Simulation summary

Calculations on KLaTcO$_{4}$ in P4/nmm with DFT (r2SCAN) yield a density of 5.48 g/cm³, an energy above competing phases of -8 meV/atom and a cohesive energy of 5.66 eV/atom.
With r²SCAN+rVV10, we obtain for AsS$_{3}$ in C2 a density of 2.72 g/cm³, an energy above competing phases of 29 meV/atom and a cohesive energy of 3.15 eV/atom.
Calculations on UPtAs in P3m1 with DFT (r2SCAN) yield a density of 13.45 g/cm³, an energy above competing phases of -21 meV/atom, a cohesive energy of 5.69 eV/atom and a states at Fermi level of 0.77 per eV per atom.
With r²SCAN+rVV10, we obtain for Tl$_{2}$CaThTe$_{4}$ in I$\bar{4}$2m a density of 7.35 g/cm³, an energy above competing phases of 214 meV/atom and a cohesive energy of 3.87 eV/atom.